ordered Hf0.8Zr0.2S2 (space group C2/m, monoclinic), shear strain of +4.5% between the [010] and [001] directions | TASK | calculated smallest direct gap: 1.786 eV
K2BiRuO6 (space group Fm-3m, cubic), keeping the K2NbRuO6 lattice | HSE06 hybrid DFT | density of states within about 0.2 eV of the Fermi level: 0.062 states/eV per atom | spin polarisation near the Fermi level: 99.95 % | largest spin moment on one atom: 2.063 μB
CuAg5 (space group Cmmm, orthorhombic), (001)-plane biaxial strain: -3% | r2SCAN meta-GGA | volume: 16 Å³ per atom
BaTiS4 (space group C2/c) | HSE06 hybrid DFT | calculated band gap: 2.3 eV
SnGe (space group P63mc) | AM05 | calculated band gap: 0.0 eV
GaTlF6 (space group R-3, rhombohedral) | GGA-PBEsol | volume: 14 Å³ per atom
Pb2Hg3SeTe4 (space group I4mm, tetragonal) | GGA-PBEsol | density of states within about 0.2 eV of the Fermi level: 0.374 states/eV per atom
PdCo2PtIn2 (space group P3m1, trigonal) | DFT-LDA | calculated band gap: 0.0 eV
ordered ZnSn0.5Si0.5P2 (space group I-4, tetragonal) | DFT-LDA | elastic Debye temperature: 416.9 K
NaCuSe (space group P63/mmc, hexagonal) | WC | shear modulus (Hill average): 24.41 GPa | Young's modulus (Hill average): 61.83 GPa | elastic constant C11: 126.5 GPa | elastic constant C12: 56.97 GPa | elastic constant C13: 18.94 GPa
CO2 (carbon dioxide) (space group Pnma, orthorhombic), at a pressure of 4 GPa | PET-MAD-S 1.6+D3(BJ) (machine-learned potential) | lowest optical phonon at the zone centre (negative if imaginary): 65.51 cm⁻¹
Cu3VSe2Te2 (space group I-4m2) | GGA-PBEsol | formation energy: -0.3 eV per atom
ordered La4PtSeTe0.5S1.5 (space group C2/m, monoclinic), (100)-plane biaxial strain: -2.25% | HISS | calculated band gap: 0.0 eV
NbAl4 (space group I4/m) | HSE06 hybrid DFT | lowest optical phonon at the zone centre (negative if imaginary): 197.3 cm⁻¹
BeZnSeTe (space group Pmm2, orthorhombic), (010)-plane biaxial strain: -2% | HSE06 hybrid DFT | calculated band gap: 2.1 eV
Mg3Y4Ag (space group P4/mmm) | SCAN (remark: doubtful: it includes the strain energy of another functional's geometry) | formation energy: -0.2 eV per atom